DFT results

Q: What does HSE give for CsAgH2I4 (I422) (on the lattice of CsKH2I4)?
A: The calculated E_g^dir is 1.829 eV.

Q: What does DD-r2SCANH give for indium gallium aluminum antimonide (InGaAlSb3) (Imm2)?
A: The calculated E_g^dir is 0.891 eV.